First-principles data

Task: estimate the HSEsol result for the (010) surface of CaAl2O4 (P21/m) (9.4 Å film).
Answer: EA 1.01 eV

Q: What does GGA-PBEsol give for the (11-20) surface of HfInSe2 (R3m) (7.2 Å film)?
A: The mean NN distance is 2.647 Å, the slab thickness between the outermost nuclei is 6.090 Å and the closest atom–atom distance is 2.526 Å.

Q: What does r²SCAN give for the (110) surface of Ti5MnRh4 (P4/mmm) (6.3 Å film) (remark: doubtful)?
A: The surface energy is 1.94 J m⁻².

Task: estimate the GGA-PBEsol result for Li3ZnAg3 (Amm2) (remark: doubtful: it relaxed to a cell whose proportions differ from the given one's by over 8%).
Answer: mean atomic volume 14.9 Å3/atom